1. Si dangling bond back-bonded to three Si atoms near the Al$_{2}$O$_{3}$/Si(001) interface, 0.5 Å into the Si from interface 2, the lower (001) face of Si against Al2O3, total charge 0, reaction: Si-F + H2O → Si-OH + HF: RPBE + transition-state theory with a kT/h prefactor (remark: one path at one site in one model; not checked against measurements) log10(k$_{f}$/s⁻¹) with zero-point energy correction at 125 °C -0.3, log10(k$_{f}$/s⁻¹) with zero-point energy correction at 400 °C 5.3, log10(k$_{rev}$/s⁻¹) with zero-point energy correction at 125 °C 2.5, log10(k$_{rev}$/s⁻¹) with zero-point energy correction at 400 °C 7.0
2. near-interface Si-O bond (regular, non-defective) in SiO$_{2}$ on polar-face 4H-SiC, structural model 3, 0.2 Å into the amorphous SiO2 from interface 1, the Si face, (0001), of 4H-SiC against SiO2, total charge 0, reaction: Si-O + HF → Si-F + H-O: r²SCAN+rVV10 + transition-state theory with a kT/h prefactor (remark: one path at one site in one model; not checked against measurements) log10(k$_{f}$/s⁻¹) with zero-point energy correction at 125 °C 3.4, log10(k$_{f}$/s⁻¹) with zero-point energy correction at 400 °C 7.5, log10(k$_{rev}$/s⁻¹) with zero-point energy correction at 125 °C -6.8, log10(k$_{rev}$/s⁻¹) with zero-point energy correction at 400 °C 1.5
3. an N dangling bond (backed by two Ga and one Al) near the interface of Si3N4 on the polar faces of Al0.25Ga0.75N, 1.0 Å into the Al0.25Ga0.75N from interface 2, the N face, (000-1), of Al0.25Ga0.75N against Si3N4, total charge 0, reaction: N-H → bare N + H on a nearby anion: r²SCAN + transition-state theory with a kT/h prefactor (remark: one path at one site in one model; the bonds that change differ from those named; not checked against measurements) log10(k$_{f}$/s⁻¹) with zero-point energy correction at 125 °C 6.2, log10(k$_{f}$/s⁻¹) with zero-point energy correction at 400 °C 9.1, log10(k$_{rev}$/s⁻¹) with zero-point energy correction at 125 °C -0.7, log10(k$_{rev}$/s⁻¹) with zero-point energy correction at 400 °C 5.1
4. normal Si-Si bond near the interface between SiO$_{2}$ and Si$_{0.75}$Ge$_{0.25}$(001) strained to the Si lattice constant, 1.5 Å into the Si0.75Ge0.25 from interface 1, total charge 0, reaction: Si-Si + H2 → Si-H + H-Si: r²SCAN+rVV10 + transition-state theory with a kT/h prefactor (remark: one path at one site in one model; not checked against measurements) log10(k$_{f}$/s⁻¹) with zero-point energy correction at 125 °C 1.0, log10(k$_{f}$/s⁻¹) with zero-point energy correction at 400 °C 6.1, log10(k$_{rev}$/s⁻¹) with zero-point energy correction at 125 °C -3.3, log10(k$_{rev}$/s⁻¹) with zero-point energy correction at 400 °C 3.5